PBEsol run on MoTe2, sheet finished: valence band maximum below the vacuum level = 4.94 eV
PBE run on SbScSe2Te, two-dimensional structure (remark: doubtful) finished: valence band maximum below the vacuum level = 4.77 eV
LDA run on HgZnBr4, sheet finished: valence band maximum below the vacuum level = 6.88 eV
LDA run on Sb2OS2, sheet, +1.2% uniaxial strain in its plane, at right angles to a shortest lattice vector finished: valence band maximum below the vacuum level = 5.60 eV
HSE06@PBE run on ZrPtS2Se2, two-dimensional structure, isotropic in-plane strain of +0.75% (remark: doubtful) finished: valence band maximum below the vacuum level = 5.92 eV
PBE run on hafnium(IV) selenide, two-dimensional structure, lattice fixed to that of HfS2 finished: valence band maximum below the vacuum level = 5.23 eV
HSE06 run on ordered Sb2S1.5Se0.5Te, two-dimensional structure (remark: doubtful) finished: valence band maximum below the vacuum level = 5.44 eV
LDA run on ordered BiSbSe1.5Te1.5, two-dimensional structure (remark: doubtful) finished: valence band maximum below the vacuum level = 5.79 eV
SCAN run on TiSn2S3Se3, two-dimensional structure, uniaxial Δa/a0 = -1%, with a the shortest lattice vector (remark: doubtful) finished: valence band maximum below the vacuum level = 6.34 eV
r²SCAN+rVV10 run on chromium(III) bromide, two-dimensional structure, isotropic in-plane strain of +1% finished: valence band maximum below the vacuum level = 7.06 eV
PBE run on CdInAlSe4, sheet, on the lattice of CdInAlS4 (remark: doubtful) finished: valence band maximum below the vacuum level = 4.50 eV
r²SCAN run on hafnium(IV) telluride, two-dimensional structure finished: valence band maximum below the vacuum level = 4.85 eV
PBE+D3 run on Cd2ZnCl6, two-dimensional structure finished: valence band maximum below the vacuum level = 7.95 eV
LDA run on ZrSnS4, two-dimensional structure finished: valence band maximum below the vacuum level = 6.64 eV
HSE06 run on tin(IV) sulfide, two-dimensional structure finished: valence band maximum below the vacuum level = 6.87 eV
r²SCAN run on PtPdS4, two-dimensional structure, isotropic in-plane strain of +1.5% finished: valence band maximum below the vacuum level = 6.54 eV